Computed values

| Formula | Space group | Case | Functional | E_vac − E_CBM [eV] |
|---|---|---|---|---|
| CsRbZn2P2 | P-3m1, trigonal | (11-20) slab, slab thickness = 4.1 Å | DFT (LDA) | 1.69 |
| HgGeS | P3m1, trigonal | (11-20) slab, slab thickness = 10.7 Å | DFT (LDA) | 4.47 |